Ag2ZnSiS2Se2 in Fmm2, orthorhombic / DFT (r2SCAN) / E_form -0.51 eV/atom
TiWAl in P63/mmc / DFT (r2SCAN) / E_form -0.24 eV/atom
wurtzite lanthanum nitride in P63mc, hexagonal / RPA@r²SCAN / E_form -1.31 eV/atom [experiment: LaN (Fm-3m): formation enthalpy = -72 kcal/mol (298 K)]
MgHg3SeTe3 in R3m / SOGGA / E_form -0.27 eV/atom